Simulation summary

## Cs2SeI4 (I4/mmm), -3% biaxial strain in the (001) plane
LDA results
E(ε) − E(0): 6.422 meV per atom
average in-plane stress (σ$_{xx}$ + σ$_{yy}$)/2 (tensile > 0): -0.804 GPa